Simulation summary

Calculations on Y4GaS3 (I4/mmm) with DFT (r2SCAN) yield a product of λ and the phonons' mean square energy in r2SCAN, with any correction for spin-orbit coupling of 107 meV² and a logarithmic mean energy of the phonons that couple in r2SCAN, with any correction for spin-orbit coupling of 20.0 meV.